{"compound": "amorphous In-Ga-Zn-O (In:Ga:Zn = 1:3:6)", "system": "O atom (bonded to 1 In and 2 Zn; 2.55 Å from the defect) at an O vacancy holding one H (charge -1; as H on metal; the missing O was bonded to 1 In, 2 Ga and 1 Zn; nearest metals Ga at 1.7 Å, Ga at 1.7 Å, Zn at 1.9 Å, In at 2.6 Å and Ga at 3.2 Å)", "method": "r2SCAN", "remark": "such values missed their lab check; a learned potential made the glass; metals trap two of the electrons, and in HSE06 such forms are almost never as stable as charge +1", "NQCC C_Q for ¹⁷O [MHz]": -3.35, "asymmetry η_Q of the quadrupole coupling tensor": 0.77}
{"compound": "trigonal Ga₃Ni₂", "space_group": "#164", "system": "r2SCAN lattice parameters and atomic positions", "method": "PBEsol + Boltzmann transport with a constant mean free path", "remark": "the same calculation in r2SCAN missed its lab check", "low-field Hall coefficient R_0 for H ∥ a at T = 295 K [×10⁻¹⁰ m³/C]": 1.53, "weak-field ordinary Hall constant at 295 K for a c-axis field (positive if hole-like) [×10⁻¹⁰ m³/C]": 2.87, "ordinary Hall effect (OHE) coefficient averaged over orientations at 295 K (weak field, negative for electrons) [×10⁻¹⁰ m³/C]": 1.98}
{"compound": "tetragonal (P42/nmc) ZrO₂:Sc,F with Sc at a cation-site fraction of 3.12% and F at an anion-site fraction of 1.56%", "system": "relaxed lattice parameters and positions (zero stress), one Zr₃₁ScO₆₃F SQS, no configurational averaging", "method": "r2SCAN", "remark": "the same calculation in r2SCAN+rVV10 missed its lab check", "relative energy (polar Pca2_1 phase = 0) [meV per formula unit]": 35.7}
{"compound": "gaseous Pt(acac)2", "system": "name: bis(acetylacetonato)platinum", "method": "binary-encounter-Bethe (BEB) theory on Hartree-Fock orbitals with an ωB97M-V threshold", "remark": "not checked against measurements; Hartree-Fock's electronic state may differ from DFT's", "8 eV total electron ionisation (EI) cross-section [Å²]": 0.0554, "10 eV total electron ionisation (EI) cross-section [Å²]": 0.551, "12 eV total electron ionisation (EI) cross-section [Å²]": 1.66, "15 eV total electron ionisation (EI) cross-section [Å²]": 4.00, "20 eV total electron ionisation (EI) cross-section [Å²]": 10.3, "30 eV total electron ionisation (EI) cross-section [Å²]": 20.7}
{"compound": "cubic molybdenum (Mo)", "space_group": "#229", "system": "strained along the (110) plane normal, no lateral cell relaxation", "method": "r2SCAN", "lowest phonon frequency at 15% tensile strain (small-supercell wavevectors, translational modes excluded, negative if imaginary) [THz]": 2.17, "lowest phonon frequency at 18% tensile strain (small-supercell wavevectors, translational modes excluded, negative if imaginary) [THz]": 1.74}
{"compound": "bare (0001) face of ruthenium", "system": "reaction C2H5S* + H2 → EtSH + H* at a full inhibitor layer of ethanethiol (bound by EtSH → C2H5S* + ½ H2; 6.3 per nm²), in-plane cell area 1.57 nm²", "method": "RPBE//r2SCAN+rVV10", "remark": "r2SCAN+rVV10 missed its lab check on layers' densities and losses", "reaction energy from the separated reactants to the adsorbed products [eV]": 0.60, "ΔE_rxn (separated reactants → separated products) [eV]": -0.60, "desorption energy of the gaseous by-product [eV]": -1.20}
{"compound": "amorphous In-Ga-Zn-O (In:Ga:Zn = 1:2:1)", "system": "O atom (of a hydroxyl; neighbours Ga at 1.87 Å (which has 4 O), In at 2.13 Å (5 O); H at 1.001 Å; 1.0 Å from the defect) at interstitial H (charge +1; as a hydroxyl; nearest metals In at 2.5 Å, Ga at 2.5 Å, In at 2.6 Å, Ga at 3.0 Å and Ga at 3.0 Å)", "method": "HSE06 on r2SCAN geometries", "remark": "such values missed their lab check; a learned potential made the glass; includes a lasting rearrangement of the glass", "NQCC C_Q for ¹⁷O [MHz]": 7.41, "asymmetry η_Q of the quadrupole coupling tensor": 0.47}
{"compound": "H-covered Si(111) with one adatom bound to each topmost Si", "system": "etch step (*Si)SiHCl2 → *SiH + SiCl2(g) (SiCl2 leaving), A_cell = 1.15 nm²", "method": "transition-state theory on HSE06-D3(BJ)//r2SCAN+rVV10 with a ωB97M-V cluster correction", "remark": "r2SCAN+rVV10 missed its lab check on barriers", "lg(k/s⁻¹) for surmounting the energy barrier at 25 °C": -21.1, "lg(k/s⁻¹) for surmounting the energy barrier at 250 °C": -6.5, "lg(k/s⁻¹) for surmounting the energy barrier at 600 °C": 1.3}